DFT results

| crystal | case | theory | remark | result |
|---|---|---|---|---|
| gaseous MnI2⁺ | cation of: manganese diiodide | ωB97M-V//ωB97X-D3(BJ) | spin-contaminated | lowest-energy spin multiplicity 5 |
| gaseous Bi(OtBu) | name: (tert-butoxo)bismuth | ωB97M-V//ωB97X-D3(BJ) | - | lowest-energy spin multiplicity 3 |
| gaseous CrCl3 | - | ωB97M-V//PBE0-D3(BJ) | - | spin multiplicity 2S+1 of the electronic ground state 4 |
| gaseous Mn(MeCp)⁻ | anion of: (methylcyclopentadienyl)manganese | ωB97M-V//ωB97X-D3(BJ) | - | lowest-energy spin multiplicity 6 |
| gaseous Ti(NEt2)2⁺ | rearranged, cation of: bis(diethylamido)titanium | ωB97M-V//ωB97X-D3(BJ) | - | lowest-energy spin multiplicity 2 |
| gaseous PtCl2(CO)⁺ | cation of: carbonyldichloroplatinum | ωB97M-V//ωB97X-D3(BJ) | - | lowest-energy spin multiplicity 2 |
| gaseous ZrF | name: zirconium monofluoride | ωB97M-V//ωB97X-D3(BJ) | a ground state's spin is unsure | lowest-energy spin multiplicity 2 |
| gaseous SnHBr2⁺ | cation of: dibromohydridotin | ωB97M-V//ωB97X-D3(BJ) | - | lowest-energy spin multiplicity 1 |
| gaseous PdMe | name: methylpalladium | ωB97M-V//ωB97X-D3(BJ) | - | lowest-energy spin multiplicity 2 |
| gaseous As(OH)2⁻ | anion of: dihydroxoarsenic | ωB97M-V//ωB97X-D3(BJ) | - | lowest-energy spin multiplicity 1 |
| gaseous OsF4 | name: osmium tetrafluoride | ωB97M-V//ωB97X-D3(BJ) | a ground state's spin is unsure | lowest-energy spin multiplicity 5 |
| gaseous FeOBr2⁻ | anion of: dibromooxoiron | ωB97M-V//ωB97X-D3(BJ) | - | lowest-energy spin multiplicity 6 |
| gaseous IrCp | - | ωB97M-V//ωB97X-D3(BJ) | - | 2S+1 (ground state) 3 |
| gaseous RhCl(CO) | - | ωB97M-V//ωB97X-D3(BJ) | - | 2S+1 (ground state) 3 |
| gaseous MoCp(OMe)⁻ | anion of: (cyclopentadienyl)(methoxo)molybdenum | ωB97M-V//ωB97X-D3(BJ) | - | lowest-energy spin multiplicity 2 |
| gaseous La(iPr-fmd)2⁻ | anion of: bis(N,N'-diisopropylformamidinato)lanthanum | ωB97M-V//ωB97X-D3(BJ) | - | lowest-energy spin multiplicity 1 |
| gaseous SbMe2⁻ | anion of: dimethylantimony | ωB97M-V//ωB97X-D3(BJ) | - | lowest-energy spin multiplicity 1 |
| gaseous PH(tBu)⁺ | rearranged, cation of: (tert-butyl)hydridophosphorus | ωB97M-V//ωB97X-D3(BJ) | - | lowest-energy spin multiplicity 1 |
| gaseous Rh(OMe)⁺ | rearranged, cation of: methoxorhodium | ωB97M-V//ωB97X-D3(BJ) | - | lowest-energy spin multiplicity 2 |
| gaseous Mg(OH)⁻ | anion of: hydroxomagnesium | ωB97M-V//ωB97X-D3(BJ) | - | lowest-energy spin multiplicity 1 |
| gaseous V(OiPr)2⁺ | cation of: diisopropoxovanadium | ωB97M-V//ωB97X-D3(BJ) | - | lowest-energy spin multiplicity 3 |
| gaseous GeHBr | name: bromogermylene | ωB97M-V//ωB97X-D3(BJ) | - | lowest-energy spin multiplicity 1 |
| gaseous CoHCp | - | ωB97M-V//ωB97X-D3(BJ) | - | 2S+1 (ground state) 4 |
| gaseous Ir(iPr-amd)(CO)2 | iPr-amd: N,N'-diisopropylacetamidinato | ωB97M-V//PBE0-D3(BJ) | - | spin multiplicity 2S+1 of the electronic ground state 1 |
| gaseous TaCl(OEt)⁻ | anion of: chloro(ethoxo)tantalum | ωB97M-V//ωB97X-D3(BJ) | a ground state's spin is unsure | lowest-energy spin multiplicity 3 |
| gaseous Co(SiCl3)(CO)3 | name: tricarbonyl(trichlorosilyl)cobalt | ωB97M-V//ωB97X-D3(BJ) | - | lowest-energy spin multiplicity 1 |
| gaseous AlH(NCO)⁻ | anion of: hydrido(isocyanato)aluminium | ωB97M-V//ωB97X-D3(BJ) | - | lowest-energy spin multiplicity 1 |
| gaseous BH(NMe3) | name: hydrido(trimethylamine)boron | ωB97M-V//ωB97X-D3(BJ) | a ground state's spin is unsure | lowest-energy spin multiplicity 1 |
| gaseous AlMe | - | ωB97M-V//PBE0-D3(BJ) | - | spin multiplicity 2S+1 of the electronic ground state 1 |
| gaseous MoHBr4 | - | ωB97M-V//PBE0-D3(BJ) | - | spin multiplicity 2S+1 of the electronic ground state 2 |
| gaseous ReS3⁺ | cation of: rhenium trisulfide | ωB97M-V//ωB97X-D3(BJ) | - | lowest-energy spin multiplicity 1 |
| gaseous TaFCl2⁻ | anion of: dichlorofluorotantalum | ωB97M-V//ωB97X-D3(BJ) | - | lowest-energy spin multiplicity 2 |